## chalcopyrite BeSnP2
r2SCAN results
atomic volume: 19.9 Å³/atom

## Ca2ScIn2GaO8 in No. 11
HSE06 results
atomic volume: 11.8 Å³/atom